{"formula": "ZrTi2Pt3Si3", "sg": "P3m1", "xc": "r2SCAN", "E_form [eV/atom]": -1.1}
{"formula": "Cd₄SSe₃", "sg": "No. 38", "case": "neutral Cd vacancy (V(Cd)) (next to 4 Se), 32-atom supercell", "xc": "r2SCAN", "remark": "doubtful: the moment doesn't fit the electron count, so bands are partly filled on this k-mesh", "cell spin magnetic moment [μB]": 1.772, "largest local spin magnetic moment μ_spin [μB]": 0.265}
{"formula": "Hf₂Zr₂TaSe₁₀", "sg": "No. 164", "case": "neutral Ta-on-Zr antisite (Ta(Zr)), pure-element reservoirs, 45-atom supercell", "xc": "HSE06+D3(BJ)", "remark": "doubtful: it includes the strain energy of another functional's geometry", "E_form [eV]": 2.4}
{"formula": "Ca3NiIn3Ge2", "sg": "P-62m", "xc": "LDA", "electronic density of states near the Fermi level (within about 0.2 eV) [states/eV per atom]": 0.295}